First-principles data

(100) BaAg2SiSe2Te2 surface in C2, film thickness 11.0 Å by TASK (remark: doubtful: the cells may differ in a second way, such as a distortion that only some of them made, so their differences needn't come from the stated change) → ionization potential (IP) 5.2 eV
(010) CsGaCl3 surface in P-1, film thickness 19.9 Å by PBEsol+D3(BJ) → ionization potential (IP) 5.9 eV
(010) HgIn2PbCl4 surface in C2/m, film thickness 6.5 Å by r2SCAN meta-GGA → ionization potential (IP) 5.3 eV
(11-20) ordered Mg0.25Cd0.5Hg0.25Te surface in R3m, film thickness 6.9 Å by HSE06 hybrid DFT → ionization potential (IP) 5.7 eV
(110) LaPSe surface in Pnma, film thickness 10.3 Å by HSE06 hybrid DFT → ionization potential (IP) 4.1 eV
Hf2SnS5Se, Zr substituting for Hf (next to 6 S) in a sheet, 1 in 6 by HSEsol → ionization potential (IP) 6.9 eV
(010) Rb2LiAs surface in Cmcm, film thickness 20.5 Å by HSE06 hybrid DFT (remark: doubtful: the run may have ended in a false, metastable or unconverged electronic or spin state) → ionization potential (IP) 2.6 eV
ZrTiS4, sheet by DFT (PBEsol) → ionization potential (IP) 6.0 eV
(10-10) MgAgCl3 surface in P-31m, film thickness 22.7 Å by DFT-LDA → ionization potential (IP) 7.4 eV
(010) ordered Mg0.5Cd0.5S0.75Se0.25 surface in Cm, film thickness 8.2 Å by r2SCAN meta-GGA → ionization potential (IP) 6.4 eV
(001) VNbO4 surface in P2/c, film thickness 7.5 Å by v2-sregTM → ionization potential (IP) 4.8 eV
Li3SbNi2O6 in C2/m, (010) surface, 4.5 Å film by r2SCAN meta-GGA → ionization potential (IP) 5.2 eV